compound	system	theory	remark	result
vapor-phase elimination of atomic Br from CClBr2I to give CClBrI	-	r2SCAN-D4//ωB97X-D3(BJ)	not checked against measurements	bond cleavage energy at 0 K 2.06 eV
rutile TiO2 with 1 Ti replaced by La and 1 O by F in a supercell of 8 formula units	lowest-energy configuration in the search, zero-stress geometry, symmetry P1, a ≤ b along the parent rutile axes	r2SCAN+rVV10	not checked against measurements; the rutile cell is partly reconstructed	a-axis lattice constant 4.931 angstrom; unit cell parameter b 4.949 angstrom; cell length c 2.983 angstrom; Vf.u. 35.93 Å^3; largest deviation of α, β or γ from 90° 9.2 °